Computed values

optB88-vdW run on Ag4InPd2Sb [Immm] (remark: doubtful: it includes the strain energy of another functional's geometry) finished: E_mix (ref. Ag6InSb and Pd6InSb, both I4/mmm) = -47.95 meV atom⁻¹